DFT results

Calculations on Fe5Ni2 in C2/m (-1.2% biaxial strain in the (001) plane) with EAM (force field) yield an energy relative to the unstrained cell of 3.651 meV/atom and a mean in-plane stress, positive in tension of -4.556 GPa.
Calculations on CoAgAl in P3m1 (+2.4% biaxial strain in the (0001) plane) with EAM (force field) yield an energy relative to the unstrained cell of 11.57 meV/atom and a mean in-plane stress, positive in tension of 4.904 GPa.
Calculations on Ag2Cu3InSn2 in Pm (-1% biaxial strain in the (100) plane) with PET-OMAD-S (machine-learned potential) yield an energy relative to the unstrained cell of 0.972 meV/atom and a mean in-plane stress, positive in tension of -0.823 GPa.
With PET-OMat-S (machine-learned potential), we obtain for famatinite Ga3AlAs4 (+1.5% biaxial strain in the (100) plane) an energy relative to the unstrained cell of 3.328 meV/atom and a mean in-plane stress, positive in tension of 1.483 GPa.
With GGA-PBE, we obtain for a two-dimensional structure of stannous oxide (+4% uniaxial strain along a shortest lattice vector) an energy relative to the unstrained cell of -0.704 meV/atom and a uniaxial stress, positive in tension of -0.143 N/m.
Calculations on trigonal Ga4Se3S in P3m1, No. 156 (+2% biaxial strain in the (0001) plane) with PET-OMat-S+D3(BJ) (machine-learned potential) yield an energy relative to the unstrained cell of 6.590 meV/atom and a mean in-plane stress, positive in tension of 2.148 GPa.
With MACE-MPA-0 (machine-learned potential), we obtain for Ta3PtSi4 in Pm (+2% biaxial strain in the (001) plane, other dimensions held) (remark: doubtful: it relaxed to a cell whose proportions differ from the given one's by over 8%) an energy relative to the unstrained cell of 15.14 meV/atom and a mean in-plane stress, positive in tension of 7.345 GPa.
Calculations on AgCuAl in P3m1 (+1.2% uniaxial strain along [0001]) with EAM (force field) yield an energy relative to the unstrained cell of 0.976 meV/atom and a uniaxial stress, positive in tension of 1.694 GPa.